According to r²SCAN, Sn₂AgMg₈ in #12 has a real dielectric function ε1(633 nm) of -14 and an ε2 at 633 nm of 33.
At the HSE06 with spin–orbit coupling level, BiAsTe₃ in #11 shows an average electron effective mass of 0.43 m0.
According to r²SCAN, V₂TiNa₂S₆ in #12 has a total magnetic moment per atom of 0.36 μB/atom.
According to r2SCAN shifted to the HSE06 gap, TiLaOSe₂ in #12 has a RI (long-wavelength limit) of 2.87, an ion-clamped dielectric constant of 8.24, a refractive index n (λ = 589 nm) of 3.02, a birefringence in the long-wavelength limit of 0.318, a double refraction for 589 nm light of 0.649 and a photon energy at which the direct absorption coefficient reaches 1 μm⁻¹ of 1.65 eV.
At the r²SCAN level, Sn₂LiNa₃O₆ in #12 shows a first-neighbor distance r(Sn–O) of 2.09 Å, a first-neighbor distance r(Li–O) of 2.22 Å and a first-neighbor distance r(Na–O) of 2.31 Å.
According to r²SCAN, kappa-phase CoW₄Hf₉ has an EFG tensor eigenvalue Vzz for Co of 9.59 ×10²¹ V/m², an EFG asymmetry (Co) of 0.00, a Co quadrupolar coupling magnitude of 97.4 MHz and a highest zero-field quadrupole resonance frequency of the Co nuclei of 20.9 MHz.
At the r²SCAN level, Fe₁₀ZrSi₂ in #71 shows an average volume per atom of 12.5 Å^3/atom.
At the r²SCAN level, MnV₃Zr₂ in #166 shows an ε2^inter(0.5 eV) of 88, an ε2^inter(0.75 eV) of 47, an ε2^inter(1 eV) of 33, an ε2^inter(1.25 eV) of 38, an ε2^inter(1.5 eV) of 41 and an ε2^inter(2 eV) of 28.
At the r²SCAN level, Bi₃CuTi₅ in #193 shows a reflectivity at 450 nm of 40 %, a reflectivity at 550 nm of 48 %, a reflectivity at 633 nm of 50 % and a reflectivity at 650 nm of 50 %.
According to r2SCAN+rVV10, PdZnBr₆ in #12 has an average volume per atom of 30.8 Å^3/atom.
According to r²SCAN, Ga₃VNb₄ in #140 has an average Bader charge of Nb of 0.63 e, an average Bader charge of V of 0.62 e and an average Bader charge of Ga of -1.04 e.
According to r²SCAN, CuNi₂Ti in #139 has a resistivity–mean free path product along the worst axis of 15.0 ×10⁻¹⁶ Ω m².
According to r²SCAN, Ga₃Ru₂Mg₃ in #189 has a λ_dip (reflectance) of 400 nm and a dip reflectance of 41 %.
At the r2SCAN+rVV10 level, FeLa₂C in #71 shows a bulk elastic modulus of 45 GPa.
At the r²SCAN level, HfZr2Ni4Sb4 in I-42m shows a first-order pressure coefficient of the electronic gap of 2.1 meV/GPa, a calculated change in band gap per unit volumetric strain of -0.25 eV, a calculated hydrostatic deformation potential of the lowest direct gap (dE/d ln V) of -0.09 eV and a bulk modulus of elasticity of 119 GPa.
At the r2SCAN+rVV10 level, Bi₂SnIn₃Ca₃ in #189 shows a real dielectric function ε1(633 nm) of 2.4 and an ε2 at 633 nm of 16.